First-principles data

crystal & symmetry & case & method & remark & result \\
\hline
tetragonal Co1 Mn1 Se4 Zn2 & P$\bar{4}$2m, #111 & - & PBEsol+SOC & - & magnetic moment per atom 0.94 μB/atom \\
Sr3AsBr3 & Pm-3m & - & PBEsol & - & conduction-band effective mass 0.37 mₑ \\
full-Heusler MnFe$_{2}$Si & - & under +2.4% shear between [110] and [001] & r2SCAN & - & nearest-neighbor distance averaged over all atoms 2.373 Å; minimum first-shell distance around Mn 2.380 Å; d$_{max}$ from Mn to its first coordination shell 2.425 Å \\
Ga3BP3Bi & Amm2 & - & r2SCAN+D3(BJ) & - & enthalpy of formation -0.19 eV/atom \\
hexagonal Al1 B4 Re1 & P6/mmm, #191 & - & MACE-MPA-0 (machine-learned potential) & - & compression modulus 389 GPa \\
KFePb2O6 & R3 & - & MACE-MPA-0 (machine-learned potential) & not the ground state; doubtful: it relaxed to a cell whose proportions differ from the given one's by over 8% & shear modulus (VRH average) 35.16 GPa; Hill-averaged Young's modulus 92.37 GPa; elastic stiffness constant C$_{11}$ 146.8 GPa; elastic stiffness constant C$_{12}$ 75.12 GPa; elastic stiffness constant C$_{13}$ 47.93 GPa; elastic stiffness constant C$_{33}$ 119.4 GPa \\
NaAlS2 & I-4m2 & - & PBEsol & - & orientationally averaged effective hole mass (harmonic average) 0.948 mₑ; elastic stiffness constant C$_{11}$ 126.8 GPa; elastic stiffness constant C$_{12}$ 1.99 GPa; elastic stiffness constant C$_{13}$ 18.28 GPa; elastic stiffness constant C$_{33}$ 90.37 GPa \\
hexagonal B4 Ca1 Y1 & P6/mmm, #191 & - & r2SCAN & - & average DOS within approximately ±0.2 eV of the Fermi level 0.231 states/eV per atom; unscreened plasma energy averaged over polarisation directions 3.815 eV; Drude ħω_p (ab-plane component) 4.547 eV; bare c-axis plasma frequency ω$_{p}$,c 1.522 eV; direction-averaged ρλ 19.64 10⁻¹⁶ Ω m²; in-plane ρ$_{0}$ × λ (⊥ c) 13.90 10⁻¹⁶ Ω m² \\
hexagonal P1 Pd1 Y1 & P6$_{3}$/mmc, #194 & under biaxial strain of +2% in the (0001) plane & r2SCAN+rVV10 & doubtful: the average over energy may be far from the value at the Fermi level itself, and can even change the other way & average DOS within approximately ±0.2 eV of the Fermi level 0.298 states/eV per atom \\
orthorhombic Ge2 S3 Te1 & Pmn2$_{1}$, #31 & - & rVV10 & - & average DOS within approximately ±0.4 eV of the Fermi level 0.255 states/eV per atom \\
cubic Mn1 Pd7 & Fm$\bar{3}$m, #225 & - & MACE-MPA-0 (machine-learned potential) & not the ground state & enthalpy of formation -0.15 eV/atom \\
rhombohedral Ag1 Al2 Cu1 & R3m, #160 & - & HSE06 & - & average DOS within approximately ±0.2 eV of the Fermi level 0.318 states/eV per atom \\